{"compound": "monoclinic Nb5SiAs2", "space_group": "#15", "system": "neutral V(Si), 32-atom host supercell", "method": "r²SCAN", "mean radial displacement of the defect's first coordination shell (positive outward) [angstrom]": -0.039, "maximum host-atom displacement Δr_max [angstrom]": 0.054}
{"compound": "orthorhombic MgScZr2", "space_group": "#25", "system": "neutral Mg(Zr) (next to 4 Mg, 2 Sc and 6 Zr), 32-atom host supercell", "method": "r²SCAN", "mean radial displacement of the defect's first coordination shell (positive outward) [angstrom]": 0.019, "maximum host-atom displacement Δr_max [angstrom]": 0.088}
{"compound": "Al8As3Sb5", "space_group": "Pm", "system": "neutral Al vacancy (site 4 of 6), 64-atom cell", "method": "r²SCAN", "mean radial displacement of the defect's first coordination shell (positive outward) [angstrom]": -0.228, "maximum host-atom displacement Δr_max [angstrom]": 0.466}
{"compound": "monoclinic RbKAgP", "space_group": "#11", "system": "neutral V(K), 32-atom host supercell", "method": "r²SCAN", "mean radial displacement of the defect's first coordination shell (positive outward) [angstrom]": -0.053, "maximum host-atom displacement Δr_max [angstrom]": 0.542}
{"compound": "orthorhombic Sc3Te4", "space_group": "#65", "system": "neutral Te(Sc) (site 2 of 2), 28-atom host supercell", "method": "r²SCAN", "mean radial displacement of the defect's first coordination shell (positive outward) [angstrom]": 0.171, "maximum host-atom displacement Δr_max [angstrom]": 1.347}
{"compound": "tetragonal Mg2NbIn", "space_group": "#123", "system": "neutral V(In), 32-atom host supercell", "method": "r²SCAN", "mean radial displacement of the defect's first coordination shell (positive outward) [angstrom]": -0.020, "maximum host-atom displacement Δr_max [angstrom]": 0.100}
{"compound": "orthorhombic ZrPdSi", "space_group": "#62", "system": "neutral Pd(Zr), 24-atom host supercell", "method": "r²SCAN", "mean radial displacement of the defect's first coordination shell (positive outward) [angstrom]": -0.024, "maximum host-atom displacement Δr_max [angstrom]": 0.092}
{"compound": "orthorhombic Ti5Ru6Al", "space_group": "#71", "system": "neutral V(Ti) (site 1 of 3), 24-atom host supercell", "method": "r²SCAN", "mean radial displacement of the defect's first coordination shell (positive outward) [angstrom]": -0.002, "maximum host-atom displacement Δr_max [angstrom]": 0.070}
{"compound": "monoclinic Hf3ZrS5Te3", "space_group": "#6", "system": "neutral V(S) (site 3 of 5), 24-atom host supercell", "method": "r2SCAN+D3(BJ)", "mean radial displacement of the defect's first coordination shell (positive outward) [angstrom]": 0.097, "maximum host-atom displacement Δr_max [angstrom]": 0.122}
{"compound": "monoclinic In3Ga4P5As2", "space_group": "#8", "system": "neutral Ga(P) (site 2 of 5), 42-atom host supercell", "method": "r²SCAN", "mean radial displacement of the defect's first coordination shell (positive outward) [angstrom]": 0.038, "maximum host-atom displacement Δr_max [angstrom]": 0.077}
{"compound": "SrTaNO2", "space_group": "P4mm", "system": "neutral Sr vacancy, 30-atom cell", "method": "GGA-PBEsol", "mean radial displacement of the defect's first coordination shell (positive outward) [angstrom]": 0.074, "maximum host-atom displacement Δr_max [angstrom]": 0.209}
{"compound": "monoclinic LaY2Cu2Al7", "space_group": "#12", "system": "neutral La(Y), 36-atom host supercell", "method": "r²SCAN", "mean radial displacement of the defect's first coordination shell (positive outward) [angstrom]": 0.024, "maximum host-atom displacement Δr_max [angstrom]": 0.035}